First-principles data

rhombohedral Al2AsSb (No. 160) was studied in GGA-PBE, where its hole effective mass (harmonic mean over directions) equals 0.176 m_0.
Within GGA-PBEsol, tetragonal Pb3MgSnS5 (No. 107) (on the lattice of Pb3CdSnS5) is found to have a hole effective mass (harmonic mean over directions) of 0.201 m_0.
Within vdW-DF-cx, monoclinic GeSi2N4 (No. 6) (+1% biaxial strain in the (001) plane) is found to have a hole effective mass (harmonic mean over directions) of 1.127 m_0.
Within DFT-LDA, trigonal W2Mo2Se3Te5 (No. 156) is found to have a hole effective mass (harmonic mean over directions) of 0.730 m_0.
Within DFT-LDA, orthorhombic MoW3S8 (No. 44) (-3% biaxial strain in the (010) plane) is found to have a hole effective mass (harmonic mean over directions) of 0.765 m_0, an elastic strain energy of 32.27 meV/atom and a mean biaxial stress (tension positive) of -10.74 GPa.
cubic RbPbI3 (Pm-3m) was studied in GGA-PBEsol, where its hole effective mass (harmonic mean over directions) equals 0.114 m_0, its polycrystalline shear modulus in the Voigt-Reuss-Hill approximation equals 6.93 GPa, its Hill Young's modulus EH equals 18.34 GPa, its elastic stiffness coefficient c11 equals 43.46 GPa and its elastic stiffness coefficient c12 equals 4.19 GPa.
Within RPBE, trigonal SnSi5C6 (No. 157) is found to have a hole effective mass (harmonic mean over directions) of 0.632 m_0.
SnO2 (P3221) was studied in revPBE (remark: doubtful), where its hole effective mass (harmonic mean over directions) equals 4.132 m_0.
WO3 (Pm-3m) was studied in vdW-DF-cx (remark: doubtful), where its hole effective mass (harmonic mean over directions) equals 1.633 m_0.
Within GGA-PBE, orthorhombic BaSrZr2O6 (No. 38) (remark: doubtful) is found to have a hole effective mass (harmonic mean over directions) of 1.302 m_0.
monoclinic Si5GeN8 (No. 6) (+1.5% biaxial strain in the (001) plane, other dimensions held) was studied in GGA-PBE, where its hole effective mass (harmonic mean over directions) equals 1.103 m_0, its elastic strain energy equals 7.765 meV/atom and its mean biaxial stress (tension positive) equals 7.517 GPa.
trigonal YSc2N3 (No. 164) was studied in r2SCAN meta-GGA, where its hole effective mass (harmonic mean over directions) equals 0.359 m_0.